First-principles data

Compound & Symmetry & Functional & Formation energy from the elements [eV/atom] \\
\hline
Cr$_3$ReB$_2$ & #28 & r²SCAN & -0.25 \\
NaHP$_2$O$_6$ & #2 & GGA-PBE & -1.99 \\
ZrTiFe$_2$Sb$_2$ & #115 & r²SCAN+rVV10 & -0.39 \\
UPSe & #129 & r²SCAN & -1.31 \\
KInSe$_2$ & #140 & r²SCAN+rVV10 & -1.11 \\
CaPt3B & P4mm & GGA-PBE & -0.70 \\
Cr$_2$RhVS$_6$ & #148 & r²SCAN+rVV10 & -0.99 \\
Rb$_2$SnO$_2$ & #19 & r²SCAN & -1.52 \\
Ti$_9$N & #193 & r²SCAN & -0.42 \\
NaCuS & #70 & r²SCAN & -0.74 \\
YCuOS & #129 & r²SCAN & -2.25 \\
Sr$_2$CaAs$_2$ & #11 & r²SCAN & -1.36 \\
Li$_5$OBr$_3$ & #65 & GGA-PBE & -1.57 \\
Pb$_3$WO$_6$ & #36 & GGA-PBE & -1.61 \\
SrPd$_2$Cd$_2$ & #139 & r²SCAN+rVV10 & -0.49 \\
NaLi$_2$Sb & #225 & HSE & -0.67 \\